Task: estimate the PBE+D3(BJ) result for a freestanding sheet of MgI2.
Answer: theoretical band gap 3.62 eV

Q: What does DFT (PBE) give for MoWGe2Si2 in No. 99 (1:1 superlattice)?
A: The volume is 14.5 Å³ per atom.

Task: estimate the SevenNet-l3i5 (machine-learned potential) result for RuCoZnSi in No. 216.
Answer: shear modulus (Hill average) 31.89 GPa, Young's modulus (Hill average) 91.10 GPa, elastic constant C11 262.6 GPa, elastic constant C12 185.6 GPa, elastic constant C44 28.11 GPa and highest zone-centre vibration of the computed cell 249.5 cm⁻¹

Task: estimate the r²SCAN+D3(BJ) result for Ag3Au3Sn2 in P-6m2 (remark: doubtful: the average over energy may be far from the value at the Fermi level itself, and can even change the other way).
Answer: density of states within about 0.4 eV of the Fermi level 0.264 states/eV per atom

Q: What does r2SCAN meta-GGA give for Ti2TaAlC2 in No. 194 (remark: doubtful: it includes the strain energy of another functional's geometry)?
A: The formation energy is -0.86 eV per atom.

Q: What does PBE+D3(BJ) give for a freestanding sheet of PtO2?
A: The theoretical band gap is 1.69 eV.

Q: What does RPBE give for FePtNi2 in P2/m?
A: The density of states within about 0.4 eV of the Fermi level is 1.045 states/eV per atom, the spin polarisation near the Fermi level is -62.73 % and the largest spin moment on one atom is 2.989 μB.

Task: estimate the DFT (PBEsol) result for Zr2PdPtSi4 in No. 6 (2:2 superlattice).
Answer: density 8.016 g/cm³, mean distance to the nearest neighbour 2.566 Å, lattice constant a 5.801 Å, lattice constant b 4.030 Å, lattice constant c 10.57 Å and β of the conventional cell 90.01 °

Q: What does DFT (PBEsol) give for In2AlGaAs4 in No. 6 (2:2 superlattice)?
A: The density is 5.138 g/cm³, the mean distance to the nearest neighbour is 2.496 Å, the lattice constant a is 7.177 Å, the lattice constant b is 4.137 Å, the lattice constant c is 13.63 Å and the β of the conventional cell is 90.00 °.

Q: What does r2SCAN meta-GGA give for InGa2AlP4 in Pm?
A: The mean electron effective mass is 0.19 electron masses.

Task: estimate the PBE+D3(BJ) result for a freestanding sheet of NbOS (untwisted bilayer, O facing a hollow of the other layer).
Answer: density of states within about 0.2 eV of the Fermi level 1.196 states/eV per atom and binding energy of the two layers 0.456 J/m²

Task: estimate the DFT (PBE) result for Y2Ir2MgAl in No. 51 (2:2 superlattice).
Answer: density of states within about 0.4 eV of the Fermi level 0.663 states/eV per atom

Task: estimate the DFT-LDA result for a freestanding sheet of B2S2Te (parallel bilayer, S-on-S stacking).
Answer: work function 3.80 eV

Q: What does PET-OMat-S (machine-learned potential) give for Co2Pt2CuNi in No. 31 (2:2 superlattice)?
A: The bulk modulus is 188 GPa.

Q: What does PBE+D3(BJ) give for a freestanding sheet of CdF2?
A: The ionization potential is 8.85 eV.

Q: What does r²SCAN+D3(BJ) give for a freestanding sheet of TaS2?
A: The work function is 5.11 eV.